Compound, Space group, System, Theory, Result
Zr2PS2, R-3m, "N substituting for S, 1 in 14", r2SCAN+SOC, density of states within about 0.4 eV of the Fermi level 0.239 states/eV per atom
KAgF₃ (potassium trifluoroargentate(II)), #221, -, r²SCAN, density of states within about 0.4 eV of the Fermi level 0.270 states/eV per atom
MgWPd₆, #123, -, r²SCAN, density of states within about 0.4 eV of the Fermi level 0.399 states/eV per atom
Ti₂Ru, #139, "Ti-site vanadium, 1 in 18", r2SCAN+SOC, density of states within about 0.4 eV of the Fermi level 0.902 states/eV per atom
Cu₁₁Al, #189, -, HSE, density of states within about 0.4 eV of the Fermi level 0.231 states/eV per atom
PdCu₆Zn, #187, "Zn-site Ag, 1 in 6", r²SCAN, density of states within about 0.4 eV of the Fermi level 0.309 states/eV per atom
FeCo₃Ga₄, #123, -, BEEF-vdW, density of states within about 0.4 eV of the Fermi level 0.631 states/eV per atom; spin polarisation near the Fermi level -20.99 %; largest spin moment on one atom 2.134 μB
YRh₇, #225, "Rh-site Pd (next to 12 Rh), 1 in 28", GGA-PBEsol, density of states within about 0.4 eV of the Fermi level 1.028 states/eV per atom